- hcp Al, point defect Ge<sub>Al</sub>, x_Ge = 2.08%: DFT (LDA) density of states N(E) averaged over approximately E<sub>F</sub> ± 0.4 eV 0.434 states/eV per atom
- tetragonal MgLaGa<sub>2</sub>Al in I-4m2: DFT-PBEsol density of states N(E) averaged over approximately E<sub>F</sub> ± 0.4 eV 0.437 states/eV per atom
- triclinic BaAg<sub>3</sub>Sb<sub>2</sub> in P-1: HSEsol density of states N(E) averaged over approximately E<sub>F</sub> ± 0.4 eV 0.187 states/eV per atom
- Ir2RhGa4 in I4/mmm, neutral H interstitial, 28-atom cell: DFT-r2SCAN density of states N(E) averaged over approximately E<sub>F</sub> ± 0.4 eV 0.393 states/eV per atom
- trigonal TiTaGe in P31m, point defect Zr<sub>Ti</sub>, 1 in every 9 substituted: DFT-HSE06 density of states N(E) averaged over approximately E<sub>F</sub> ± 0.4 eV 0.523 states/eV per atom
- tetragonal La<sub>2</sub>Ni<sub>3</sub>AgSi<sub>4</sub> in P-4m2, point defect Ag<sub>La</sub>[0], simulation box of 30 atoms: DFT-HSE06 density of states N(E) averaged over approximately E<sub>F</sub> ± 0.4 eV 0.366 states/eV per atom
- tetragonal Pt<sub>5</sub>AlSn in P4/mmm, point defect Pt<sub>Sn</sub>[0], simulation box of 28 atoms: DFT-HSE06 density of states N(E) averaged over approximately E<sub>F</sub> ± 0.4 eV 0.447 states/eV per atom
- rhombohedral La<sub>8</sub>SnSb<sub>3</sub>Te<sub>4</sub> in R-3m, point defect V<sub>La</sub>[0] (next to 3 Sb and 3 Te), simulation box of 32 atoms: DFT (LDA) density of states N(E) averaged over approximately E<sub>F</sub> ± 0.4 eV 0.281 states/eV per atom